AlF<sub>3</sub>(s) [R-3c], etch reaction AlF3(s) + 3 H2O(g) → Al(OH)3(g) + 3 HF(g)
functional: ωB97M-V//r2SCAN+rVV10
remark: only r2SCAN+rVV10 has a lab check's verdict
energy of the overall reaction per atom removed: 4.65 eV

antiferrodistortive SrTiO<sub>3</sub>, point defect Hg<sub>Ti</sub>, charge -2, atom: O with 1 Ti at 1.80 Å, 1 Hg at 2.23 Å and 3 Sr at 2.49 to 2.91 Å, 2.2 Å from the defect
functional: r2SCAN ΔSCF
remark: such values missed their lab check
O 1s binding energy shift with respect to the corresponding site in the pristine bulk: -0.16 eV
O 1s binding energy minus its site-averaged value in the defect-free lattice: -0.15 eV
initial-state term of ΔE<sub>B</sub>(O 1s) (defective minus perfect crystal, same site): -0.08 eV
screening contribution to the O 1s binding-energy shift with respect to the corresponding site in the pristine crystal: -0.08 eV

Cu [Fm-3m], Sb randomly substituted for Cu, 2.9 per 100 lattice sites, atoms at rest, averaged over directions
functional: r2SCAN + Kubo-Greenwood on PBEsol geometries
residual resistivity ρ<sub>0</sub>: 11.3 μΩ·cm
residual resistivity per unit defect concentration: 3.9 μΩ cm per % of sites

amorphous In-Ga-Zn-O (In:Ga:Zn = 1:1:4), Ga atom (bonded to 4 O at 1.83 to 1.87 Å), defect-free, quenched sample 5
functional: DFT-r2SCAN
remark: such values missed their lab check; a learned potential made the glass
⁷¹Ga quadrupolar coupling constant C_Q: 7.9 MHz
EFG tensor asymmetry: 0.57

HfZrO4 [P21], Au on Hf's site, an ordered alloy
functional: DD-RSH-CAM
minimum Au–O interatomic distance in charge state -2: 2.08 Å
Au off-site displacement, q = -2: 0.23 Å
minimum Au–O interatomic distance in charge state -3: 2.00 Å
Au off-site displacement, q = -3: 1.02 Å

CHOH(ad) on a Ru(10-15) slab preloaded with 1.8 C5H4Et groups per nm², 1.69 nm² cell
functional: optB88-vdW//rev-vdW-DF2
remark: the same calculation in rev-vdW-DF2 missed its lab check on clean surfaces
formation energy referenced to gas-phase CH<sub>4</sub>, H<sub>2</sub>O and H<sub>2</sub>: 0.76 eV

La- and P-codoped o-Hf<sub>0.5</sub>Zr<sub>0.5</sub>O<sub>2</sub> (Pca2₁), La at 3.12% and P at 3.12% of the cation sublattice, stress-free, one quasi-random Hf15Zr15LaPO64 cell, single domain, axis 1 the long one and 3 along the polarization as counted from fluorite
functional: r2SCAN+rVV10
remark: not checked against measurements
elastic modulus C44: 86 GPa
elastic modulus C55: 79 GPa
elastic modulus C66: 115 GPa

diamond cubic Si [Fd-3m], In on Si's site next to Pt on Si's site, charge 0, spin 1/2, about Cs symmetry, nucleus: Si with 3 Si at 2.32 to 2.34 Å and 1 In at 2.54 Å, 6.22 Å from the atom with the most spin
functional: DFT-HSE06
local spin population from Voronoi analysis: 0.049 electrons
s-orbital spin population in the atom's PAW sphere: 0.003 electrons
site-projected net spin of p character (PAW sphere): 0.021 electrons

AlN (wurtzite), Si content 6.25% of cation sites, compensating cation vacancies 2.08% of cation sites, (0001) film at +2% biaxial strain, one quasi-random Al44Si3N48 cell, lowest unconstrained path found for polarization reversal in 48 formula units
functional: DFT-r2SCAN
remark: not checked against measurements
ΔE<sub>sw</sub> (switching barrier): 63.1 meV per formula unit

the reaction MoH2Cp2(g) + 13 O2(g) → Mo(s) + 10 CO2(g) + 6 H2O(g)
functional: optB88-vdW//rev-vdW-DF2
remark: this method missed its lab check, putting depositions too far uphill
ΔE<sub>elec</sub> of reaction: -55.07 eV
reaction Gibbs energy at 200 °C with all gaseous species at partial pressures of 1 bar: -55.70 eV
reaction Gibbs energy at 300 °C with all gaseous species at partial pressures of 1 bar: -55.94 eV
reaction Gibbs energy at 400 °C with all gaseous species at partial pressures of 1 bar: -56.19 eV

SiO<sub>2</sub>(101) (α-cristobalite, 4.9 single silanols/nm²), band of the Si-O stretch of O bonded to Hf and Si (mixed with the Hf-O stretch of O bonded to Hf and Si; motion of the slab's own bonds; one mode per cell) at the reacting site after the step O-HfCl3* + HCOOH → O-HfCl2(O2CH)* + HCl (earlier: HfCl4 binds at O-H and loses Cl as HCl), 1.6 nm² cell
functional: r2SCAN+rVV10
remark: not checked against measurements; the product may have lower forms
IR band intensity per simulation cell (electric field along the surface normal): 390 km/mol

decomposition of surface-bound CHCCH<sub>2</sub>O to surface-bound CHCCHO and hydrogen adatom on Co(0001)
functional: r2SCAN+rVV10//rev-vdW-DF2
remark: the same calculation in rev-vdW-DF2 missed its lab check
E<sub>TS</sub> − E<sub>IS</sub>, with the adsorbed reactant as initial state: 0.99 eV

bare Rh(111) surface, band of the C-H stretch of CH3 bonded to N (the higher in wavenumber of 2 such; 2 modes per cell) at the reacting site before the step NMe2* + H* → HNMe2 (earlier: HNMe2 dissociates at a bond to H), 1.0 nm² cell
functional: r2SCAN+rVV10
average length of the stretching bonds: 1.098 Å
Cartesian force constant of the bonded pair projected onto the bond axis: 28.6 eV/Å²

otherwise H-covered GaN(0001), strained by −1.5% in its plane, reaction NH3(g) + CH3* → NH2* + CH4(g) (exchange with a surface group; the molecule's H atom bonds to the surface group's C atom, and the rest of the molecule stays on the surface) at a surface Ga atom, H on three top atoms in four, a neighbouring Ga bears H, 1.02 nm² cell
functional: transition-state theory on RPBE//r2SCAN+rVV10
remark: not checked against measurements
log10 of the gas-surface reaction rate in s⁻¹ per free site at a reactant gas pressure of 1 Torr and 700 °C: 0.0
log10 of the gas-surface reaction rate in s⁻¹ per free site at a reactant gas pressure of 1 Torr and 900 °C: 0.3
log10 of the gas-surface reaction rate in s⁻¹ per free site at a reactant gas pressure of 1 Torr and 1100 °C: 0.6
log10 k<sub>ads</sub>→TS (k in s⁻¹) at 700 °C: 6.0
log10 k<sub>ads</sub>→TS (k in s⁻¹) at 900 °C: 7.2
log10 k<sub>ads</sub>→TS (k in s⁻¹) at 1100 °C: 8.1

monoclinic ZrO2 [P21/c], Cl on O's site next to Ta on Zr's site, charge 0, spin 1, on the O site with 3 Zr at a mean 2.09 Å, about C1 symmetry, nucleus: Cl with 1 Ta at 2.36 Å, 2 Zr at 2.44 to 2.61 Å and 3 O at 2.65 to 2.71 Å, part of the defect, 2.36 Å from the atom with the most spin
functional: DFT-HSE06
remark: the isotropic part lacks core polarization; in a test radical the isotropic part was over 25% off the all-electron value
a<sub>iso</sub>(³⁵Cl): -3.40 MHz
anisotropic ³⁵Cl hyperfine parameter b (A∥ = a + 2b): -0.94 MHz

single Cu adatom on the Ag(110) surface
functional: DFT-PBEsol
remark: the same calculation in r2SCAN+rVV10 missed its lab check on barriers
hopping barrier along the easiest diffusion direction: 0.298 eV
ΔE<sub>hop</sub>, second easiest direction: 1.264 eV
surface exchange barrier: 0.329 eV